rev-vdW-DF2 run on CH3O(ads) → HCHO(ads) + H(ads) on the Ru(0001) surface finished: C-H distance in the transition state (breaking bond) = 1.49 Å, magnitude of the transition state's imaginary frequency (rigid slab) = 791 cm-1, net Bader charge on the adsorbate in the transition state = -0.51 e, zero-point correction to the forward barrier = -0.16 eV
rev-vdW-DF2 run on the reaction HCN* → CN* + H* on Rh(211) finished: C-H distance in the transition state (breaking bond) = 1.49 Å, magnitude of the transition state's imaginary frequency (rigid slab) = 719 cm-1, net Bader charge on the adsorbate in the transition state = -0.68 e, zero-point correction to the forward barrier = -0.15 eV
rev-vdW-DF2 run on the reaction CCH2CH2CHCCH2CHC* + O* → CCH2CH2CCCH2CHC* + OH* on Ir(211) finished: C-H distance in the transition state (breaking bond) = 1.38 Å, H-O distance in the transition state (forming bond) = 1.30 Å, magnitude of the transition state's imaginary frequency (rigid slab) = 1603 cm-1, net Bader charge on the adsorbate in the transition state = -1.38 e, zero-point correction to the forward barrier = -0.17 eV
rev-vdW-DF2 run on reaction Mo(Cp)* → Mo(cyclo[CCHCHCHCH])* + H* on Mo(321) finished: C-H distance in the transition state (breaking bond) = 1.61 Å, magnitude of the transition state's imaginary frequency (rigid slab) = 1035 cm-1, net Bader charge on the adsorbate in the transition state = -1.32 e, zero-point correction to the forward barrier = -0.15 eV
rev-vdW-DF2 run on the reaction CH3N(CH2)CHC(CH2)O* + O* → CH2N(CH2)CHC(CH2)O* + OH* on Cu(111) finished: C-H distance in the transition state (breaking bond) = 1.47 Å, H-O distance in the transition state (forming bond) = 1.14 Å, magnitude of the transition state's imaginary frequency (rigid slab) = 1034 cm-1, net Bader charge on the adsorbate in the transition state = -1.32 e, zero-point correction to the forward barrier = -0.15 eV
rev-vdW-DF2 run on reaction Ni(tmeda)* → Ni(CH3N(CH2)CH2CH2N(CH3)CH3)* + H* on Al/Ni-terminated NiAl(110), tmeda: tetramethylethylenediamine (remark: the barrier may be too low, as DFT didn't follow the whole path) finished: C-H distance in the transition state (breaking bond) = 1.53 Å, magnitude of the transition state's imaginary frequency (rigid slab) = 641 cm-1, net Bader charge on the adsorbate in the transition state = -0.09 e, zero-point correction to the forward barrier = -0.18 eV
rev-vdW-DF2 run on CH2OH* → CHOH* + H* step on the Si-terminated RhSi(011) slab (MnP prototype, axes b < a < c) finished: C-H distance in the transition state (breaking bond) = 1.90 Å, magnitude of the transition state's imaginary frequency (rigid slab) = 353 cm-1, net Bader charge on the adsorbate in the transition state = -0.50 e, zero-point correction to the forward barrier = -0.16 eV
rev-vdW-DF2 run on elementary step CH3CH2CHC* → CH3CHCHC* + H* at the Al/Ir-terminated (110) surface of IrAl finished: C-H distance in the transition state (breaking bond) = 1.58 Å, magnitude of the transition state's imaginary frequency (rigid slab) = 712 cm-1, net Bader charge on the adsorbate in the transition state = -0.69 e, zero-point correction to the forward barrier = -0.18 eV
rev-vdW-DF2 run on elementary step HCN* → CN* + H* at the Ni/Si-terminated (111) surface of NiSi finished: C-H distance in the transition state (breaking bond) = 1.97 Å, magnitude of the transition state's imaginary frequency (rigid slab) = 322 cm-1, net Bader charge on the adsorbate in the transition state = -1.96 e, zero-point correction to the forward barrier = -0.15 eV
rev-vdW-DF2 run on dissociation of adsorbed CH3CH2CH into CH3CH2C* and H* on Si-terminated t-MoSi2(112) (tetragonal) finished: C-H distance in the transition state (breaking bond) = 1.66 Å, magnitude of the transition state's imaginary frequency (rigid slab) = 844 cm-1, net Bader charge on the adsorbate in the transition state = -1.58 e, zero-point correction to the forward barrier = -0.15 eV
rev-vdW-DF2 run on CH3CHCH(ad) → CH3CCH(ad) + H(ad) on β-Mo2N(001) (Mo/N-terminated) finished: C-H distance in the transition state (breaking bond) = 1.70 Å, magnitude of the transition state's imaginary frequency (rigid slab) = 648 cm-1, net Bader charge on the adsorbate in the transition state = -1.05 e, zero-point correction to the forward barrier = -0.11 eV